Calculated properties

- BeTe (P42/mnm), I substituting for Te, 1 in 16: SevenNet-l3i5 (machine-learned potential) substitution energy 0.09 eV
- Li3LaAs2 (P-3m1, No. 164): AM05 computed smallest direct gap 0.790 eV
- La6Cu3Zn10In2Ga9 (P2, No. 3), distant pair: optPBE-vdW (remark: doubtful: it includes the strain energy of another functional's geometry) interaction energy of the pair (negative for attraction) 0.146 eV
- GaAl2AsSb2 (Cm): N12 volume 26.4 Å³ per atom
- ordered Sn0.25Si0.25Ge0.5 (Amm2, No. 38), neutral vacant Sn site (next to 4 Ge), 32-atom supercell, referenced to the pure elements: PET-MAD-S 1.6 (machine-learned potential) (remark: doubtful: the cell, or its vacuum, may be too small for this result) defect formation energy 2.62 eV
- Rb2CaZn2Se3S (Cm, No. 8): r²SCAN volume 27.5 Å³ per atom
- (101) Rh4PtGa5 surface (P4/mmm, No. 123), 8.6 Å thick: r²SCAN work function 4.07 eV
- chalcopyrite MgGeP2, In dopant on a Mg site, sublattice concentration 1/10: HSE06 computed widest gap near the Fermi level 2.087 eV, computed gap between filled and empty levels 0.000 eV [expt.: undoped MgGeP2 (sphalerite, F-43m): band gap = 2.0 eV]
- KP (P2_12_12_1, No. 19), Si dopant on a P site (6-fold site), sublattice concentration 1/16: r²SCAN+D3(BJ)-ATM net spin moment of the cell 1 μB, largest spin moment on one atom 0.201 μB
- Ni2Pt2Al3Si5 (Fmm2): MACE-MPA-0 (machine-learned potential) transverse speed of sound in a polycrystal 2.658 km/s, elastic Debye temperature 359.1 K
- Ca2Ag5Zn2 (P4/mmm), Cd substituting for Zn, 1 in 8: PBEsol density of states within about 0.4 eV of the Fermi level 0.385 states/eV per atom
- (010) YHOSe surface (P2_1/m, No. 11), 17.8 Å thick: HISS ionization potential 5.53 eV
- SrBiSe2F (P4/nmm, No. 129), 2D sheet, 2-layer-thick film: rVV10 ionization potential 5.47 eV
- ordered InP0.75Sb0.25 (Pmm2, No. 25), neutral vacant Sb site, 32-atom supercell, referenced to the pure elements: HSE06 (remark: doubtful: it includes the strain energy of another functional's geometry) defect formation energy 2.20 eV
- MgMoO4 (Cmcm, No. 63), neutral vacant Mo site, 36-atom supercell: PBEsol net spin moment of the cell 2 μB, largest spin moment on one atom 0.827 μB
- FrAuCl3 (I4/mmm): HSE06 computed widest gap near the Fermi level 2.012 eV, computed gap between filled and empty levels 1.966 eV
- Nb3MoAl2C2 (P3m1, No. 156), Cr dopant on a Nb site (site 1 of 3), sublattice concentration 1/12: HSE06 density of states within about 0.4 eV of the Fermi level 0.315 states/eV per atom
- (010) La2ZnSi surface (P2_1/m, No. 11), 6.2 Å thick: PBEsol surface energy 1.09 J/m²
- Co2Pd (P-62m): r²SCAN+rVV10 density of states within about 0.4 eV of the Fermi level 0.777 states/eV per atom, spin polarisation near the Fermi level -66.14 %, largest spin moment on one atom 2.022 μB
- ZrAgAl (Cmcm): r²SCAN+SOC energy of formation -0.32 eV per atom
- Ca6La3AlGa2N3 (C2/m): PET-MAD-S 1.6 (machine-learned potential) highest zone-centre vibration of the computed cell 389.6 cm⁻¹, energy of mixing from Ca2LaAlN and Ca2LaGaN in the P4/mmm structure 0.489 meV/atom
- YPtAg2 (I4/mmm): PET-OMAD-S (machine-learned potential) elastic constant C44 51.41 GPa, Poisson's ratio (Hill average) 0.340, longitudinal speed of sound in a polycrystal 3.828 km/s, transverse speed of sound in a polycrystal 1.883 km/s, elastic Debye temperature 239.3 K
- InGaTe3 (P21/c), (001) surface, 16.6 Å film: HSE06 computed smallest direct gap 1.523 eV
- Sn3Si4Ge7 (R3, No. 146), neutral vacant Ge site (site 2 of 3), 28-atom supercell: r²SCAN (remark: doubtful: a label or description may not fit the structure that was computed) computed gap between filled and empty levels 0.000 eV, computed widest gap near the Fermi level 0.204 eV
- La2PdNi3As4 (P-4m2, No. 115), neutral vacant La site, 30-atom supercell, referenced to the pure elements: PBEsol defect formation energy 4.71 eV
- PdF4, Pt dopant on a Pd site in a sheet, sublattice concentration 1/4: r²SCAN work function 9.43 eV
- Sr2In3GaO8 (R-3m, No. 166): PBEsol bulk modulus 127 GPa
- BaPdGa, (110)-oriented film, film thickness ~10 Å, plane indexed on the ordered lattice: HSE06 computed band gap 0.00 eV
- (010) LaYS3 surface (P2_1/m, No. 11), 11.9 Å thick: r²SCAN+SOC electron affinity 3.68 eV
- Nb3S4 (P6_3/m, No. 176), Sb dopant on a Nb site, sublattice concentration 1/12: r²SCAN density of states within about 0.4 eV of the Fermi level 0.276 states/eV per atom
- LiScSi2O6 (C2/c): HISS computed band gap 8.15 eV
- HfZrSn (P4/nmm), (100) surface, 4.1 Å film: PET-MAD-S 1.6 (machine-learned potential) surface energy 1.75 J/m²